Computed values

compound  case  functional  remark  result
AlN(101̄0) with 2.2 × 10¹⁴ OH cm⁻² replaced by Br, starting from one OH per top Al and one H per top N  reaction OH(surface) + 1/2 Br2(g) → Br(surface) + 1/2 O2(g) + 1/2 H2(g), 0.93 nm² supercell  RPBE//r²SCAN+rVV10  not checked against measurements; the starting surface has a lower form  mean reaction energy (from zero up to this coverage) 1.87 eV
shorted thin-film capacitor of wurtzite-structured Al₀.₆₇Sc₀.₃₃N(0001) with Ti-terminated TiN(111) as top and bottom electrodes  8 cation planes thick, ordered alloy with zigzag chains of the rarer cation, rock-salt TiN strained to fit the film, single domain, with Si in place of all the outermost cations at its top interface, polarized away from the top interface, planes counted from the interface that the polarization points away from  r²SCAN+rVV10  not checked against measurements; the electrode is strained by up to 5.6%; an interface reacted  mean cation Bader charge in cation plane 7 2.22 e; mean cation Bader charge in cation plane 8 1.71 e
a 4-atom Rh cluster on monolayer 1T-PtSe2  lowest form found, unreacted with the surface  rev-vdW-DF2  the same calculation in r2SCAN+rVV10 missed its lab check; rests on an intact structure that is metastable against reacting with the surface  binding energy per atom against isolated adatoms (positive if bound) 0.56 eV
a-AlOF  ligand transfer F* + HBr → Br* + HF, which hands Br to a top Al atom (originally bonded to 4 F and 2 O), 1.39 nm² supercell  rev-vdW-DF2//r²SCAN+rVV10  not checked against measurements; one site of one small amorphous model; the starting site has a lower form  adsorption energy before reaction (negative if bound) -0.45 eV; reaction energy (from the separated reactants to the separated products) 0.36 eV; reaction energy (from the separated reactants to the adsorbed products, before desorption) 0.26 eV; desorption energy of the gaseous product 0.09 eV
a single Si adatom on monolayer 1T-PtS2  -  r²SCAN+rVV10  not checked against measurements  adsorption energy from the free atom (negative if bound) -2.170 eV
silicon nitride cluster model Si(NHSiH₃)₂F-NHSiH₃ in the second intermediate state of its H₃PO₄-facilitated Si–N hydrolysis in water  3 further explicit waters, etchant at 1 mol/L, associative path; at this point: adduct  ωB97M-V/SMD//B3LYP-D4  -  Si-N Wiberg bond order (bond to the leaving group) 0.52; intrinsic atomic orbital charge on the leaving N -0.95 e
Wulff shape of antipolar orthorhombic (Pbca) HfO2  long axis a, with water at a chemical potential of -1.0 eV from a free molecule's energy at 0 K, built from the faces (001), (010), (011), (100), (201), (210), (211)  r²SCAN+rVV10  not checked against measurements  area share of the (210) faces 29 %
Ga DB (N_3 back-bonds) with added O near the Al₂SiO₅/GaN(0001) interface  0.8 Å deep in GaN, interface 1, Ga-face (0001) GaN/Al₂SiO₅  r2SCAN  one site in one model; the site was built around H, so may be tight; a lower structure may be missing; the passivant also bonds to other atoms; includes a wider rearrangement of the stack; not checked against measurements  binding energy (positive if bound) relative to a free O atom (charge 0 before and after) 4.39 eV; binding energy (positive if bound) relative to a free O atom (charge -1 before and after) 6.68 eV; binding energy (positive if bound) relative to a free O atom (Fermi level at mid-gap of GaN) 3.91 eV; binding energy (positive if bound) relative to a free O atom (Fermi level at the CBM of GaN) 6.14 eV
a shorted capacitor of tetragonal (P4mm) BaTiO3 (001) on SrO-ended SrRuO3(001) and under Ir(001)  17 cation planes thick, ending in TiO2, cubic perovskite SrRuO3 and fcc Ir strained to fit the film, abrupt single-domain model, polarized away from the top interface  spin-polarized r²SCAN+rVV10 on geometries relaxed without spin  the same calculation in HSE06 missed its lab check; sensitive to spin; a band edge is near the Fermi level in r2SCAN+rVV10, so carriers may spill into the film  electron barrier (interface that the polarization points away from) 0.44 eV; electron barrier (interface that the polarization points toward) 0.00 eV; hole barrier (interface that the polarization points away from) 1.78 eV; hole barrier (interface that the polarization points toward) 2.22 eV
gaseous B(CH2tBu)Cl2  name: dichloro(neopentyl)borane  CCSD(T)//ωB97X-D3(BJ)  -  vertical ionization energy 10.85 eV; adiabatic ionization energy 9.99 eV
In_Hf defect near the interface between amorphous HfO₂ and the amorphous InGaZn₄O₇ beneath it  a-HfO₂ side, 0.6 Å from interface 2, site with 7 O nearest neighbors  HISS  one site in one model; involves a charge at which the stack's own anions bond to each other; not converged with the cell's size; the same calculation in HSE06 missed its lab check  transition level above valence band of amorphous InGaZn4O7 (+1/-1) 1.96 eV
B4 zinc monoxide  F-vacancy pair (F_O–V_Zn), M_tot = 1 μ_B at q = 0, M_tot = 0 μ_B at q = -1  DD-r²SCAN  such values missed their lab check  emission width at 0 K (electron capture at charge 0) 0.46 eV